First-principles data

revTPSS gives TiZnAl2 [P4/mmm] a volume of 14.9 Å³/atom.
r²SCAN predicts that Ag2Mg2O3 [R-3m] has a volume of 11.3 Å³/atom.
r²SCAN+rVV10 predicts that CsSe3S3 [P-1] has a volume of 31.1 Å³/atom.
r²SCAN predicts that intermetallic NbW2Au [P4/nmm] has a volume of 16.7 Å³/atom.